Simulation summary

When an O atom (bonded to 2 Ga and 2 Zn; to 2 Ga and 1 Zn without the defect; 3.88 Å from the defect) at interstitial H (charge -1; as H on metal; nearest metals Ga at 1.6 Å, Zn at 2.0 Å, Ga at 2.8 Å, In at 3.0 Å and Ga at 3.3 Å) in amorphous-phase InGaZnO4 is calculated with HSE06 on r²SCAN geometries (remark: such values missed their lab check; a learned potential made the glass; usually not the lowest form at this charge; includes a lasting rearrangement of the glass; the sign means little, as η is near 1), the ¹⁷O quadrupolar coupling constant C_Q is 2.39 MHz.